Computed values

Task: estimate the RPBE ΔSCF on r²SCAN+rVV10 geometries result for a surface Cu atom (bonded to H and 9 Cu; 0.1 Å above the adsorbate-free surface's top heavy atom; one of 3 alike) beside the adsorbed product of the step B2H6 → H* + B2H5* (B2H6 dissociates at its B-H bond) on clean Cu(111) surface (adsorbed at an areal density of 1.14/nm²) (remark: its lab check passed, but had no case like this; the product may have lower forms).
Answer: BE(Cu 2p3/2) relative to the Fermi edge with single-line experimental calibration 932.70 eV and Cu 2p3/2 chemical shift referenced to the substrate's own Cu 2p3/2 line -0.11 eV